At the r²SCAN level, BCu₁₅Sb₄Se₂₀ in I-4, no. 82 shows a computed bandgap energy of 0.00 eV.